{"formula": "O_i defect in amorphous In-Ga-Zn oxide, cation ratio In:Ga:Zn = 5:1:6", "case": "at a site where it rests at charge 0 as a peroxide ion, with O bonded to Ga at 1.88 Å, Zn at 1.98 Å, and O bonded to Zn at 1.98 Å, Zn at 2.01 Å", "xc": "r²SCAN", "remark": "a learned potential made the glass; not checked against measurements, and a related check on crystals missed; one site in one model; includes a lasting rearrangement of the glass", "(0/2-) thermodynamic transition level above the valence band edge [eV]": 0.42}
{"formula": "monoclinic ZrO2", "sg": "P21/c", "case": "N on O's site next to interstitial H, charge +2, at a 3-fold site of O, C1 symmetry, local vibrational mode: the highest of 3, mainly a stretch of N-H", "xc": "PBEsol at r2SCAN's lattice", "harmonic frequency [cm^-1]": 3230}
{"formula": "Al(N(CH3)2)(Me-amd) adsorbed on Al/Rh-terminated RhAl(110)", "case": "Me-amd: N,N'-dimethylacetamidinate", "xc": "RPBE//rev-vdW-DF2", "remark": "the same calculation in rev-vdW-DF2 missed its lab check", "formation energy (reference phases: Al(s), CH4(g), NH3(g), H2(g)) [eV]": 5.38}
{"formula": "amorphous In-Ga-Zn oxide (In:Ga:Zn = 5:1:3)", "case": "O atom (bonded to 2 In and 1 Ga; 3.92 Å from the defect) at interstitial H (charge +1; as a hydroxyl; nearest metals Zn at 2.2 Å, Ga at 2.4 Å, In at 2.5 Å, In at 2.8 Å and In at 2.9 Å)", "xc": "HSE06 on r2SCAN geometries", "remark": "such values missed their lab check; a learned potential made the glass; the sign means little, as η is near 1", "¹⁷O quadrupolar coupling constant C_Q [MHz]": 3.85}